DFT results

Within ωB97X-D3(BJ), the gas-phase ligand exchange GeH4 + Al(N(CH3)2)3 → GeH3N(CH3)2 + AlH(N(CH3)2)2 is found to have a first reactant's reacting Ge–H bond length of 1.53 angstrom, a MBO of the reacting Ge–H bond in reactant 1 of 0.96, a Hirshfeld charge of Ge in the first reactant of 0.24 e, a d(Al–N) of the reacting bond in the second reactant of 1.78 angstrom, a Mayer bond order of the reacting Al-N bond in the second reactant of 1.11 and a q(Al) (Hirshfeld, second reactant) of 0.58 e.